Within r2SCAN meta-GGA, Zn3In2F8 (C2/m, #12) is found to have an enthalpy of formation of -2.33 eV atom⁻¹. Within r2SCAN meta-GGA, Zr2CSb (P63/mmc, #194) is found to have a shear modulus of 58 GPa and a Young's modulus of 154 GPa. Within r2SCAN meta-GGA, the L12 YPt3(211) surface is found to have an E_vac − EF of 4.16 eV. BaTe2O6 (Cmcm) was studied in DD-r2SCANH with spin-orbit coupling, where its energy by which the lowest direct gap exceeds the band gap with the DD-r2SCANH functional equals 0.64 eV. Within r2SCAN meta-GGA, the (110) surface of 3C-SiC (F-43m) is found to have a surface energy of 3.19 J/m². Experiment gives SiC (hexagonal, P63mc) a mean surface energy of 3 J/m². Sr3Hf2O7 (Ccce) was studied in r2SCAN meta-GGA, where its V/N equals 14.5 Å^3/atom. Within r2SCAN meta-GGA, the ZrFe3Si2(20-1) surface (C2/m, #12) is found to have a surface energy of 2.15 J/m². Within r2SCAN+rVV10, the ordered ZnSe0.2S0.8(120) surface (I-4, #82) is found to have a surface energy of 0.66 J/m². Within r2SCAN+rVV10, CsAgThS3 (Cmcm, #63) is found to have a shear modulus of 22 GPa and a Young's modulus of 55 GPa. Mg2ZnO3 (P-3m1, #164) was studied in r2SCAN meta-GGA, where its r2SCAN phonon thermal conductivity in the a direction at room temperature from Boltzmann transport theory equals 14.30 W/(m·K), its lattice thermal cond. κ_latt ∥ b (T = 300 K, r2SCAN, Boltzmann eq.) equals 14.30 W/(m·K), its κL along c at room temperature (r2SCAN-BTE) equals 8.80 W/(m·K), its κ-weighted median phonon MFP (r2SCAN, BTE, 300 K) equals 12.7 nm, its lattice contribution to the thermal conductivity at room temperature (directional average, single isotope per element, r2SCAN + BTE) equals 12.93 W/(m·K) and its 4-phonon to total scattering rate ratio for heat-carrying modes (phonon BTE, r2SCAN, 300 K) equals 9.6 %. Within a fit to the RPA's screening (on r2SCAN's bands), margarosanite (Ca2PbSi3O9) is found to have an inverse screening length of 1.38 Å⁻¹. Sr3Cr2S6 (R-3c) was studied in r2SCAN meta-GGA, where its net magnetic moment μ equals 0.00 μB per atom. Within r2SCAN+rVV10, NaBiTe2 (R-3m, #166) is found to have a largest eigenvalue of κ_lat (r2SCAN, phonon BTE, T = 300 K) of 1.62 W/(m·K). Within DD-r2SCANH with spin-orbit coupling, MgCdSe2 (Pna21) is found to have an energy by which the lowest direct gap exceeds the band gap with the DD-r2SCANH functional of 0.00 eV. rock-salt hafnium nitride (Fm-3m, #225) was studied in r2SCAN meta-GGA, where its ρ equals 13.82 g/cm3, its energy relative to the most stable decomposition products equals 37 meV per atom, its cohesive energy per atom equals 7.52 eV atom⁻¹ and its DOS at the Fermi level equals 0.30 per eV per atom. Experiment gives it a density of 14 g/cm³ (theoretical density) and a cohesive energy of 8.03 eV per atom (NaCl type). K2NiF4-type barium orthostannate was studied in r2SCAN meta-GGA, where its r2SCAN phonon thermal conductivity in the a direction at room temperature from Boltzmann transport theory equals 6.69 W/(m·K), its lattice thermal cond. κ_latt ∥ b (T = 300 K, r2SCAN, Boltzmann eq.) equals 6.69 W/(m·K), its κL along c at room temperature (r2SCAN-BTE) equals 4.99 W/(m·K), its κ-weighted median phonon MFP (r2SCAN, BTE, 300 K) equals 43.2 nm, its lattice contribution to the thermal conductivity at room temperature (directional average, single isotope per element, r2SCAN + BTE) equals 6.15 W/(m·K) and its 4-phonon to total scattering rate ratio for heat-carrying modes (phonon BTE, r2SCAN, 300 K) equals 8.1 %.